We ran r2SCAN on Nb3VRu2 (Cmmm, #65) and found that its imaginary part of the interband dielectric function at 0.5 eV is 66, its imaginary part of the interband dielectric function at 0.75 eV is 60, its imaginary part of the interband dielectric function at 1 eV is 54, its imaginary part of the interband dielectric function at 1.25 eV is 53, its imaginary part of the interband dielectric function at 1.5 eV is 43 and its imaginary part of the interband dielectric function at 2 eV is 38.

When La3Pt2Ga3 (P-62m, #189) is calculated with r2SCAN, the imaginary part of the interband dielectric function at 0.5 eV is 74, the imaginary part of the interband dielectric function at 0.75 eV is 57, the imaginary part of the interband dielectric function at 1 eV is 44, the imaginary part of the interband dielectric function at 1.25 eV is 39, the imaginary part of the interband dielectric function at 1.5 eV is 32 and the imaginary part of the interband dielectric function at 2 eV is 15.

When Mg4PdAu3 (R-3m, #166) is calculated with r2SCAN, the imaginary part of the interband dielectric function at 0.5 eV is 94, the imaginary part of the interband dielectric function at 0.75 eV is 30, the imaginary part of the interband dielectric function at 1 eV is 25, the imaginary part of the interband dielectric function at 1.25 eV is 26, the imaginary part of the interband dielectric function at 1.5 eV is 23 and the imaginary part of the interband dielectric function at 2 eV is 13.

We ran r2SCAN on HfZr5Ru6 (Immm, #71) and found that its imaginary part of the interband dielectric function at 3 eV is 19 and its imaginary part of the interband dielectric function at 5 eV is 14.

When La3Mg7Pt4 (C2/m, #12) is calculated with r2SCAN, the imaginary part of the interband dielectric function at 3 eV is 8.4 and the imaginary part of the interband dielectric function at 5 eV is 4.9.

When Sr2NiAgN (P4/mmm, #123) is calculated with r2SCAN, the imaginary part of the interband dielectric function at 3 eV is 7.0 and the imaginary part of the interband dielectric function at 5 eV is 2.7.

When Ni9GeAs2 (P4/mmm) is calculated with r2SCAN, the imaginary part of the interband dielectric function at 3 eV is 9.9 and the imaginary part of the interband dielectric function at 5 eV is 9.4.

We ran r2SCAN on HfNiIrSn (F-43m, #216) and found that its imaginary part of the interband dielectric function at 3 eV is 12 and its imaginary part of the interband dielectric function at 5 eV is 16.

When MgPd2Au6 (P42/mnm, #136) is calculated with r2SCAN, the imaginary part of the interband dielectric function at 3 eV is 9.4 and the imaginary part of the interband dielectric function at 5 eV is 5.1.

When Mg4CuAu2 (R-3m, #166) is calculated with r2SCAN, the imaginary part of the interband dielectric function at 0.5 eV is 53, the imaginary part of the interband dielectric function at 0.75 eV is 63, the imaginary part of the interband dielectric function at 1 eV is 61, the imaginary part of the interband dielectric function at 1.25 eV is 37, the imaginary part of the interband dielectric function at 1.5 eV is 20 and the imaginary part of the interband dielectric function at 2 eV is 12.

When BiIn2SbTe4 (P2/m, #10) is calculated with r2SCAN+rVV10, the imaginary part of the interband dielectric function at 0.5 eV is 53, the imaginary part of the interband dielectric function at 0.75 eV is 90, the imaginary part of the interband dielectric function at 1 eV is 84, the imaginary part of the interband dielectric function at 1.25 eV is 83, the imaginary part of the interband dielectric function at 1.5 eV is 64 and the imaginary part of the interband dielectric function at 2 eV is 22.

When Sr2CaPt2 (Immm, #71) is calculated with r2SCAN, the imaginary part of the interband dielectric function at 0.5 eV is 32, the imaginary part of the interband dielectric function at 0.75 eV is 24, the imaginary part of the interband dielectric function at 1 eV is 23, the imaginary part of the interband dielectric function at 1.25 eV is 20, the imaginary part of the interband dielectric function at 1.5 eV is 15 and the imaginary part of the interband dielectric function at 2 eV is 9.6.